DFT results

neutral hydrolysis of the B-F bond of [B(OH)F2-F]⁻ in water, 3 further explicit waters, in pure water, dissociative path | ωB97M-V/SMD//B3LYP-D4 (remark: this method missed its lab check; the change with temperature is unreliable; rough, as its top isn't a saddle) | ΔG‡ at 80 °C (maximum rise in G from the reactants or any prior minimum) 98.3 kJ/mol | common logarithm of the transition-state theory (TST) rate per bond per second in pure water at 80 °C -1.7 | ΔG‡ at 160 °C (maximum rise in G from the reactants or any prior minimum) 108.9 kJ/mol | common logarithm of the transition-state theory (TST) rate per bond per second in pure water at 160 °C -0.2
reaction TaO(OH)2-OTaO(OH)2 + HO2⁻ (aq, Ta-O cleavage, anion O-O bond kept, Ta2O5 cluster model), 1 M etchant, 3 more waters treated explicitly, bond from the metal to the incoming group forms first | ωB97M-V/SMD//B3LYP-D4 (remark: this method missed its lab check; the change with temperature is unreliable; rough, as its top isn't a saddle; the metal has fewer neighbors than in many solids, so may react far more easily than its film; the metal may hold too few waters; ωB97M-V's barriers on metals are below measured ones; forms with a further bridge, which can be much lower, were left out) | activation free energy at 80 °C (largest rise from the reactants or any earlier minimum, on or off the pathway) 64.5 kJ/mol | log10(k_Eyring/s⁻¹) per bond at 80 °C with 1 mol/L etchant 3.3
the aqueous cleavage of the Si-Si bond of Si(AsH2)(SiH3)(OH)-SiH3 (a cluster model of silicon with arsenic) by OH⁻, 3 further explicit waters, etchant at 1 mol/L, associative path | ωB97M-V/SMD//B3LYP-D4 (remark: this method missed its lab check; the change with temperature is unreliable) | ΔG‡ at 80 °C (maximum rise in G from the reactants or any prior minimum) 56.9 kJ/mol | log10(k_Eyring/s⁻¹) per bond at 80 °C with 1 mol/L etchant 4.4
the aqueous cleavage of the Si-Ge bond of Si(GeH3)(OH)2-GeH3 (a cluster model of SiGe) by water (helped by H3PO4), 3 further explicit waters, etchant at 1 mol/L, associative path | ωB97M-V/SMD//B3LYP-D4 (remark: this method missed its lab check; the change with temperature is unreliable; ωB97M-V's barriers for Ge and SiGe are far above those from measured etch rates) | ΔG‡ at 80 °C (maximum rise in G from the reactants or any prior minimum) 98.3 kJ/mol | log10(k_Eyring/s⁻¹) per bond at 80 °C with 1 mol/L etchant -1.7 | ΔG‡ at 160 °C (maximum rise in G from the reactants or any prior minimum) 116.3 kJ/mol | log10(k_Eyring/s⁻¹) per bond at 160 °C with 1 mol/L etchant -1.1